DFT results

Compound & Case & Functional & Remark & Result \\
\hline
C on O's site with added H near the interface of amorphous Al2O3 on amorphous InGa3Zn2O8 & 5.9 Å into the amorphous InGa3Zn2O8 from interface 1 & HISS & one site in one model; one charge is only metastable; the passivant doesn't stay bonded at the defect; includes a wider rearrangement of the stack; an unsure charge correction; the same calculation in HSE06 missed its lab check & (+5/+4) charge transition level above the VBM of amorphous InGa3Zn2O8 6.77 eV \\
amorphous In-Zn oxide (In:Zn = 1:1) & O atom (neighbours Zn at 1.93 Å (which has 4 O), Zn at 1.95 Å (4 O), Zn at 1.98 Å (4 O), In at 2.29 Å (6 O)), defect-free, quenched sample 5, 1 eV broadening, energy scale calibrated to ZnO's measured peak & r²SCAN with half a core hole & such values missed their lab check; a learned potential made the glass & rising-edge energy at 0.25 Mb in the O K-edge absorption spectrum 531.68 eV; absorption-weighted mean photon energy ⟨E⟩ at the O K edge from 528 to 548 eV 538.98 eV; O K-edge NEXAFS peak position (1st of 4) 534.4 eV; position of the 2nd of 4 oxygen K-edge absorption peaks 537.2 eV; O K-edge absorption peak energy (3rd of 4 peaks) 542.1 eV; location of the 4th of 4 maxima in the O K-edge absorption cross-section 545.2 eV \\